crystal  system  functional  remark  Fermi contact hyperfine coupling of ¹²⁵Te [MHz]  anisotropic ¹²⁵Te hyperfine constant b (A∥ = a + 2b) [MHz]
cubic GaAs  Te dopant on an As site adjacent to a vacant Ga site, charge 0, spin 1, about C3v symmetry, nucleus: Te with 3 Ga at 2.64 Å, part of the defect, 3.68 Å from the atom with the most spin  r2SCAN on HSE06 geometries  the ground state is unsure; probably depends on the cell's size; rough, as it's sensitive to the k-mesh; the isotropic part lacks core polarization; in a test radical the isotropic part was over 25% off the all-electron value  3.64  4.14